Calculated properties

Within r2SCAN meta-GGA, tetragonal GdCuGa3 (I4mm) is found to have an avg. Bader charge (Gd) of 1.54 e, an avg. Bader charge (Cu) of -0.63 e and an avg. Bader charge (Ga) of -0.30 e.

orthorhombic AgPd2F11 (Ibam) was studied in r2SCAN+rVV10, where its avg. Bader charge (Ag) equals 1.41 e, its avg. Bader charge (Pd) equals 1.96 e and its avg. Bader charge (F) equals -0.48 e.

Within r2SCAN+rVV10, monoclinic Rb2AcNpSe4 (P2/m) is found to have an avg. Bader charge (Rb) of 0.79 e, an avg. Bader charge (Ac) of 1.99 e, an avg. Bader charge (Np) of 1.82 e and an avg. Bader charge (Se) of -1.35 e.

tetragonal Cu15Ga (P4/mmm) was studied in r2SCAN meta-GGA, where its avg. Bader charge (Cu) equals -0.02 e and its avg. Bader charge (Ga) equals 0.26 e.